[DFT-LDA] Sc3AlN4 [R-3m], (11-20) surface, 7.8 Å film (remark: doubtful: it includes the strain energy of another functional's geometry): surface energy γ = 3.22 J/m2
[r2SCAN meta-GGA] orthorhombic ZrGeTe4(110) [No. 36], 11.5 Å film (remark: doubtful: it includes the strain energy of another functional's geometry): surface energy γ = 0.59 J/m2
[GGA-PBE] orthorhombic WZrGe2Si2(010) [No. 38], 9.5 Å film: surface energy γ = 1.45 J/m2
[r2SCAN meta-GGA] TlBiSeTe [R3m], (11-20) surface, 8.7 Å film (remark: doubtful: it includes the strain energy of another functional's geometry): surface energy γ = 0.29 J/m2
[r2SCAN meta-GGA] tetragonal ordered SrHf0.5Zr0.5O3(100) [No. 87], 11.5 Å film (remark: doubtful: it includes the strain energy of another functional's geometry): surface energy γ = 1.33 J/m2
[WC] CoAu [P4/mmm], (110) surface, 9.8 Å film (remark: doubtful: it includes the strain energy of another functional's geometry): surface energy γ = 1.68 J/m2
[GGA-PBE] tetragonal Ru2TiTa(110) [No. 123], 6.5 Å film (remark: doubtful: it includes the strain energy of another functional's geometry): surface energy γ = 2.29 J/m2
[r2SCAN meta-GGA] Ni3Te2 [P21/m], (010) surface, 11.5 Å film: surface energy γ = 0.84 J/m2
[MACE-MPA-0 (machine-learned potential)] Cu(311), 10.7 Å film: surface energy γ = 1.49 J/m2; vs measured: Cu (Fm-3m): mean surface energy = 1.65 J/m²
[GGA-PBE] LaNi2SnSi [I4mm], (100) surface, 4.3 Å film: surface energy γ = 1.08 J/m2
[GGA-PBEsol] orthorhombic WVN2(100) [No. 44], 5.6 Å film: surface energy γ = 2.99 J/m2
[PBEsol+D3(BJ)] orthorhombic AlCu3(100) [No. 59], 6.4 Å film (remark: doubtful: it includes the strain energy of another functional's geometry): surface energy γ = 2.33 J/m2
[PET-OMat-S (machine-learned potential)] rhombohedral BeGePAs(11-20) [No. 160], 9.4 Å film: surface energy γ = 0.75 J/m2
[revPBE] AlNbO4 [Pbcn], (010) surface, 16.9 Å film (remark: doubtful: it includes the strain energy of another functional's geometry): surface energy γ = 1.01 J/m2
[GGA-PBE] GeSiO4 [I41md], (110) surface, 6.5 Å film (remark: doubtful: it includes the strain energy of another functional's geometry): surface energy γ = 0.79 J/m2
[GGA-PBE] hexagonal Tl3Cl2I(11-20) [No. 187], 9.2 Å film: surface energy γ = 0.09 J/m2